First-principles data

According to r²SCAN, antiperovskite CInLa₃ has a calculated band-gap energy of 0.00 eV. According to PET-OMAD-S (machine-learned potential), Ba₂S₄Zr [I4/mmm] (-0.5% (001) biaxial strain) (remark: without LO-TO splitting) has a highest phonon wavenumber at q = 0 (without LO–TO splitting) of 379 1/cm. At the rev-vdW-DF2 level, CdPbO2 [P4mm] (at 4.5 GPa) shows a volume per atom of 15.9 Å³/atom. According to HSE06@PBE, AlAs₃Ga₅P₃ [Pmm2] (under uniaxial strain of +1% in the [001] direction) has a calculated band-gap energy of 1.98 eV.